monoclinic YGaAlN3 [Cm] (strained +1.5% in shear between [001] and [100]) was studied in HSE06@PBE, where its computed lowest direct band-gap energy E_dir equals 3.773 eV. monoclinic Sr2NiGaF9 [P21] was studied in DFT-r2SCAN, where its largest single-site spin moment (m_max) equals 1.760 μB. rock-salt MgSe [Fm-3m] was studied in HSE06@PBE, where its computed lowest direct band-gap energy E_dir equals 3.381 eV. Experiment gives MgSe (zinc blende, F-43m) a band gap of 4.05 eV (300 K). Within LAK, tetragonal HfTiN2 [P4/mmm] is found to have a formation energy from the elements of -1.8 eV atom⁻¹. orthorhombic IrCu3Al8 [C222] (+2% (001) biaxial strain) was studied in SCAN, where its mean density of states in a window of roughly ±0.4 eV centred on EF equals 0.388 states/eV per atom. Within DFT-PBE, trigonal CdZnS2 [P3m1] is found to have a Debye characteristic temperature from elastic data of 266.2 K. trigonal Sn3Ge5 [P3m1] (-1% (0001) biaxial strain) was studied in DFT-PBEsol, where its a-axis lattice constant equals 4.198 angstrom, its unit-cell edge length c equals 13.97 angstrom, its density ρ equals 5.601 g/cm3, its mean nearest-neighbor separation equals 2.535 angstrom, its shortest center-to-vertex distance in the Ge coordination polyhedron equals 2.455 angstrom and its longest Ge–neighbour distance in the first coordination sphere equals 2.627 angstrom. rhombohedral AgZrS2 [R3m] was studied in WC, where its mean density of states in a window of roughly ±0.2 eV centred on EF equals 0.417 states/eV per atom and its average electron speed at the Fermi level equals 4.578 10⁵ m/s. Within HSE06@PBE, a sheet of GeTe (-1% biaxial strain in its plane) is found to have a computed bandgap energy of 1.1 eV. Within optB88-vdW, MnCoNi6 [P4/mmm] (-0.8% biaxial strain in the (001) plane) is found to have a net magnetization of 1.1 μ_B/atom. orthorhombic Ge2InGa3S8 [C222] was studied in RPBE, where its mean density of states in a window of roughly ±0.4 eV centred on EF equals 0.213 states/eV per atom. tetragonal PtCdInZn [P4mm] was studied in DFT-PBEsol, where its mean density of states in a window of roughly ±0.2 eV centred on EF equals 0.247 states/eV per atom and its average electron speed at the Fermi level equals 10.21 10⁵ m/s. Ru was studied in revTPSS, where its mean density of states in a window of roughly ±0.2 eV centred on EF equals 0.776 states/eV per atom and its average electron speed at the Fermi level equals 6.919 10⁵ m/s. Within RPBE, cubic Sc3SnC [Pm-3m] is found to have a mean density of states in a window of roughly ±0.2 eV centred on EF of 0.519 states/eV per atom, a GH of 78.44 GPa, a Hill-averaged Young's modulus of 184.4 GPa, a C11 of 205.9 GPa, a C12 of 39.22 GPa and a C44 of 75.33 GPa. Within GLLB-SC, hexagonal Mg2PBr [P-6m2] (strained +4.5% in shear between [1-100] and [11-20]) is found to have a computed bandgap energy of 2.8 eV. 3R-CuInO2 (+0.8% (10-10) biaxial strain) was studied in DFT-PBE, where its computed lowest direct band-gap energy E_dir equals 0.524 eV.